{"compound": "BaSr2CaS4", "space_group": "Cmmm", "method": "PBEsol", "hole mass (harmonic mean over directions) [m_e]": 0.503}
{"compound": "CO2", "space_group": "Pa-3", "system": "at 4 GPa", "method": "LDA", "remark": "doubtful", "hole mass (harmonic mean over directions) [m_e]": 2.875}
{"compound": "Ba2Sr4N3H3", "space_group": "C2/m, no. 12", "system": "biaxially strained by +0.5% in the (010) plane", "method": "r²SCAN", "remark": "doubtful", "hole mass (harmonic mean over directions) [m_e]": 1.975}
{"compound": "AgGaSe2O8", "space_group": "C2/m, no. 12", "method": "PBEsol", "remark": "doubtful", "hole mass (harmonic mean over directions) [m_e]": 3.244}